Computed values

With PBE, we obtain for monoclinic ordered Mn<sub>2</sub>Ga<sub>0.5</sub>Al<sub>0.5</sub>B<sub>2</sub> (space group C2/m) a computed band gap E<sub>g</sub> of 0.00 eV.